Computed values

tetragonal Mn3Pt4Al in I4/mmm, #139 | r2SCAN meta-GGA | G: 87.8 GPa | Young modulus: 227 GPa | Poisson ratio (ν): 0.30 | density: 13.7 g cm⁻³ | bulk modulus: 185 GPa | elastic anisotropy index Aᵁ: 0.33
In2Te in P-3m1 | r2SCAN+rVV10 | G: 17.6 GPa | Young modulus: 44.5 GPa | Poisson ratio (ν): 0.26 | density: 6.56 g cm⁻³ | bulk modulus: 29.9 GPa | elastic anisotropy index Aᵁ: 3.9 [experiment: In2Te (phase not stated): density = 6.47 g/cm³]
monoclinic Sr2P2Se6 in P2_1/c, #14 | r2SCAN+rVV10 | G: 16.2 GPa | Young modulus: 41.9 GPa | Poisson ratio (ν): 0.29 | density: 4.43 g cm⁻³ | bulk modulus: 33.1 GPa | elastic anisotropy index Aᵁ: 0.68
cubic HfNi4Ru in F-43m, #216 | r2SCAN meta-GGA | G: 104 GPa | Young modulus: 269 GPa | Poisson ratio (ν): 0.29 | density: 11.4 g cm⁻³ | bulk modulus: 212 GPa | elastic anisotropy index Aᵁ: 0.06
orthorhombic Zr2PdZn3 in Fmmm, #69 | r2SCAN meta-GGA | G: 47.3 GPa | Young modulus: 125 GPa | Poisson ratio (ν): 0.32 | density: 8.05 g cm⁻³ | bulk modulus: 116 GPa | elastic anisotropy index Aᵁ: 0.83
cubic TaNb6Ga in Pm-3, #200 | r2SCAN meta-GGA | G: 70.8 GPa | Young modulus: 187 GPa | Poisson ratio (ν): 0.32 | density: 9.43 g cm⁻³ | bulk modulus: 177 GPa | elastic anisotropy index Aᵁ: 0.01
tetragonal BaLaCu2O5 in P4/mmm, #123 | r2SCAN meta-GGA | G: 66.1 GPa | Young modulus: 171 GPa | Poisson ratio (ν): 0.29 | density: 6.77 g cm⁻³ | bulk modulus: 134 GPa | elastic anisotropy index Aᵁ: 0.60
trigonal ScWMoO6 in P-31c, #163 | r2SCAN+U | G: 96.1 GPa | Young modulus: 246 GPa | Poisson ratio (ν): 0.28 | density: 6.66 g cm⁻³ | bulk modulus: 175 GPa | elastic anisotropy index Aᵁ: 0.57
monoclinic YMg3Rh in P2_1/m, #11 | r2SCAN meta-GGA | G: 20.9 GPa | Young modulus: 55.6 GPa | Poisson ratio (ν): 0.33 | density: 4.03 g cm⁻³ | bulk modulus: 55.8 GPa | elastic anisotropy index Aᵁ: 3.9
orthorhombic LaY2Ag4Sn4 in Immm, #71 | r2SCAN meta-GGA | G: 40.6 GPa | Young modulus: 104 GPa | Poisson ratio (ν): 0.28 | density: 7.72 g cm⁻³ | bulk modulus: 77.7 GPa | elastic anisotropy index Aᵁ: 0.13
hexagonal Hf6CrSn2 in P-62m, #189 | r2SCAN meta-GGA | G: 35.2 GPa | Young modulus: 95.7 GPa | Poisson ratio (ν): 0.36 | density: 11.8 g cm⁻³ | bulk modulus: 110 GPa | elastic anisotropy index Aᵁ: 12
triclinic AuN2Te in P-1, #2 | r2SCAN+rVV10 | G: 4.6 GPa | Young modulus: 12.2 GPa | Poisson ratio (ν): 0.31 | density: 5.67 g cm⁻³ | bulk modulus: 8.8 GPa | elastic anisotropy index Aᵁ: 3.7
orthorhombic Yb2Au in Pnma, #62 | r2SCAN meta-GGA | G: 16.1 GPa | Young modulus: 43.5 GPa | Poisson ratio (ν): 0.35 | density: 11.3 g cm⁻³ | bulk modulus: 49.1 GPa | elastic anisotropy index Aᵁ: 0.98
tetragonal VMnAl in I4mm, #107 | r2SCAN meta-GGA | G: 91.1 GPa | Young modulus: 211 GPa | Poisson ratio (ν): 0.16 | density: 5.28 g cm⁻³ | bulk modulus: 103 GPa | elastic anisotropy index Aᵁ: 0.48
Dy2SnS5 in Pbam | r2SCAN meta-GGA | G: 49.2 GPa | Young modulus: 124 GPa | Poisson ratio (ν): 0.26 | density: 6.04 g cm⁻³ | bulk modulus: 85.1 GPa | elastic anisotropy index Aᵁ: 0.11
tetragonal ScMn2Ge2 in I4/mmm, #139 | r2SCAN meta-GGA | G: 46.5 GPa | Young modulus: 117 GPa | Poisson ratio (ν): 0.26 | density: 6.00 g cm⁻³ | bulk modulus: 78.6 GPa | elastic anisotropy index Aᵁ: 0.38